Computed values

[PBE+U] monoclinic InLi₃Mn₂O₆ (space group C2/m, No. 12): unit cell dimension a = 5.503 Å, cell parameter along the b axis = 8.966 Å, lattice parameter c = 5.397 Å, cell angle beta (conventional cell) = 112.9 °